With PBE+D3(BJ), we obtain for ZrHfBr₆Cl₂ in P1 an enthalpy of mixing ΔH_mix from the P2 end members HfZrCl₈ and HfZrBr₈ of 1.251 meV atom⁻¹.
With rVV10, we obtain for ZrHfBr₄Cl₄ in P2 (remark: doubtful: it includes the strain energy of another functional's geometry) an enthalpy of mixing ΔH_mix from the P2 end members HfZrCl₈ and HfZrBr₈ of 0.630 meV atom⁻¹.